DFT results

Co (0001), bare, MoF6 adsorbed, A = 0.84 nm² per cell; rev-vdW-DF2//r2SCAN+rVV10 (remark: this method missed its lab check on desorption); molecular ΔE$_{ads}$ (negative for binding) -1.21 eV
a-SiO$_2$ with an OH site density of 4.1 sites/nm², pentanenitrile adsorbed, A = 1.45 nm² per cell; rev-vdW-DF2//r2SCAN+rVV10 (remark: not checked against measurements; one patch of a glass that a learned potential made; the slab has a lower form); molecular ΔE$_{ads}$ (negative for binding) -1.19 eV
amorphous TiO2 with 4.1 OH per nm², MoCl5 adsorbed on a full inhibitor layer of trimethoxy(propyl)silane (bound by Si(nPr)(OMe)3 + H* → SiC5H13O2* + CH4O; 2.0 per nm²), 1.46 nm² cell; HSE06-D3(BJ)//r2SCAN+rVV10 (remark: not checked against measurements; one patch of a glass that a learned potential made); molecular ΔE$_{ads}$ (negative for binding) -0.87 eV
Ru (0001), bare, bis(ethylcyclopentadienyl)ruthenium adsorbed on a full inhibitor layer of ethanol (bound by EtOH → C2H5O* + ½ H2; 5.7 per nm²), less one molecule per cell,, A = 1.57 nm² per cell; rev-vdW-DF2//r2SCAN+rVV10 (remark: not checked against measurements); molecular ΔE$_{ads}$ (negative for binding) -0.61 eV
amorphous Si3N4 with 4.3 NH2 and 4.3 NH per nm², 1,3-dimethylimidazol-2-ylidene adsorbed, 1.16 nm² cell; optB88-vdW//r2SCAN+rVV10 (remark: not checked against measurements; one patch of a glass that a learned potential made; the slab has a lower form); molecular ΔE$_{ads}$ (negative for binding) -1.07 eV
Ge(100)-(2×1), with one H on each dimer atom, GeH4 adsorbed, 1.28 nm² cell; r2SCAN+rVV10 (remark: not checked against measurements); molecular ΔE$_{ads}$ (negative for binding) -0.21 eV
a-Al$_2$O$_3$ with an OH site density of 7.2 sites/nm², trimethylaluminium adsorbed on a full inhibitor layer of aniline (bound by aniline + OH* → C6H6N* + H2O; 4.5 per nm²), less one molecule per cell,, A = 1.11 nm² per cell; optB88-vdW//r2SCAN+rVV10 (remark: not checked against measurements; one patch of a glass that a learned potential made; the slab has a lower form); molecular ΔE$_{ads}$ (negative for binding) -1.08 eV
a-HfO$_2$ with an OH site density of 6.7 sites/nm², tricarbonyl(trimethylenemethane)ruthenium adsorbed on a full inhibitor layer of acetylacetone (enol) (bound by Hacac + OH* → C5H7O2* + H2O; 3.3 per nm²), A = 1.19 nm² per cell; ωB97M-V//r2SCAN+rVV10 (remark: not checked against measurements; one patch of a glass that a learned potential made); molecular ΔE$_{ads}$ (negative for binding) -0.61 eV
clean TiN(100), tetrakis(dimethylamido)hafnium adsorbed on a full inhibitor layer of aniline (bound by aniline → C6H6N* + ½ H2; 4.5 per nm²), less one molecule per cell,, A = 1.78 nm² per cell; r2SCAN+rVV10 (remark: not checked against measurements); molecular ΔE$_{ads}$ (negative for binding) -0.70 eV
clean C54-TiSi$_2$(001) surface, tricarbonyl(trimethylenemethane)ruthenium adsorbed on a full inhibitor layer of acetic acid (bound by AcOH → C2H3O2* + H*; 3.2 per nm²), less one molecule per cell,, A = 1.57 nm² per cell; rev-vdW-DF2//r2SCAN+rVV10 (remark: not checked against measurements; its electronic state is in doubt; the slab has a lower form); molecular ΔE$_{ads}$ (negative for binding) -0.60 eV
W (110), bare, MoCl5 adsorbed on a full inhibitor layer of iodoethane (bound by EtI → C2H4* + I* + ½ H2; 2.7 per nm²), less one molecule per cell,, A = 1.48 nm² per cell; optB88-vdW//r2SCAN+rVV10 (remark: not checked against measurements; the inhibitors move aside, over an unknown barrier; the reference layer relaxed to a lower form); molecular ΔE$_{ads}$ (negative for binding) -5.43 eV
hydroxylated monoclinic ZrO$_2$(-111) with 4.5 bridging OH nm⁻², HfCl4 adsorbed on a full inhibitor layer of butanethiol (bound by BuSH + OH* → C4H9S* + H2O; 3.0 per nm²), less one molecule per cell,, A = 1.33 nm² per cell; HSE06-D3(BJ)//r2SCAN+rVV10 (remark: not checked against measurements); molecular ΔE$_{ads}$ (negative for binding) -3.19 eV